Simulation summary

## dicalcium aluminate in Ima2, orthorhombic, (2 1 1)-oriented surface, on: cation
r²SCAN results
remark: with the H2O and NH3 split
relative energy of adsorption ΔE_ad(H₂O) − ΔE_ad(NH₃) at a surface metal or metalloid ion: -0.98 eV